| formula | space group | system | functional | remark | overall reaction energy per removed atom [eV] |
|---|---|---|---|---|---|
| β-ZrF4(100) | - | reaction Zr* + 4 F* + 4 CH3COOH(g) → Zr vacancy + Zr(CH3COO)4(g) + 4 HF(g) at a top Zr atom (originally bonded to 6 F), 1.54 nm² cell | HSE06-D3(BJ)//r2SCAN+rVV10 | r2SCAN+rVV10 missed its lab check on which materials etch | 3.60 |
| CuBr(s) | F-43m | etch reaction CuBr(s) + PMe3(g) → CuBr(PMe3)(g) | HSE06-D3(BJ)//r2SCAN+rVV10 | only r2SCAN+rVV10 has a lab check's verdict | 0.33 |
| GaF3(01-12) at its fivefold site | - | reaction Ga* + 3 F* + 3 CF3COOH(g) → Ga vacancy + Ga(CF3COO)3(g) + 3 HF(g) at a top Ga atom (originally bonded to 5 F), 2.01 nm² cell | ωB97M-V//r2SCAN+rVV10 | r2SCAN+rVV10 missed its lab check on which materials etch | 4.08 |
| FeCl₂(10-14) slab | - | reaction Fe* + 2 Cl* + 2 NH3(g) → Fe vacancy + FeCl2(NH3)2(g) at a top Fe atom (originally bonded to 5 Cl), periodic surface cell, 1.50 nm² in area | HSE06-D3(BJ)//r2SCAN+rVV10 | not checked against measurements; includes a rearrangement of the surface; the vacancy's form may be peculiar to r2SCAN+rVV10 | 1.46 |
| surface-fluorinated monoclinic ZrO₂(-111) (F coverage: 18.0 atoms/nm²) | - | reaction Zr* + 4 F* + 4 NH3(g) → Zr vacancy + Zr(NH2)4(g) + 4 HF(g) at a top Zr atom (originally bonded to 6 F; already out on the surface, 6.4 Å from its lattice site), rebuilt surface geometry, in-plane cell area 1.33 nm² | rev-vdW-DF2//r2SCAN+rVV10 | r2SCAN+rVV10 missed its lab check on which materials etch; the surface has many rebuilt forms, and lower ones may exist; the surface is metastable, as it has a lower form | 7.14 |
| PdCl₂(s) | Pnnm | etch reaction PdCl2(s) + 2 H(Me2amd)(g) → Pd(Me2amd)2(g) + 2 HCl(g) (Me2amd = N,N'-dimethylacetamidinate) | RPBE//r2SCAN+rVV10 | only r2SCAN+rVV10 has a lab check's verdict | 1.10 |
| LaCl₃(10-10) slab | - | reaction La* + 3 Cl* + H2O(g) → La vacancy + LaCl2(OH)(g) + HCl(g) at a top La atom (originally bonded to 8 Cl), periodic surface cell, 1.96 nm² in area | RPBE//r2SCAN+rVV10 | r2SCAN+rVV10 missed its lab check on which materials etch | 2.71 |
| SnF₄(001) slab | - | reaction Sn* + 4 F* + 3 CH3COOH(g) → Sn vacancy + SnF(CH3COO)3(g) + 3 HF(g) at a top Sn atom (originally bonded to 6 F), periodic surface cell, 1.65 nm² in area | r2SCAN+rVV10 | this method missed its lab check on which materials etch | 3.77 |